First-principles data

| formula | space group | system | theory | remark | highest optical phonon frequency at Γ [1/cm] |
|---|---|---|---|---|---|
| ZnCdTe2 | P3m1 | -2.4% biaxial strain in the (0001) plane | bond-order (force field) | without LO-TO splitting | 234 |
| Hf2SSe3 | P3m1 | - | PBE+D3(BJ) | without LO-TO splitting | 301 |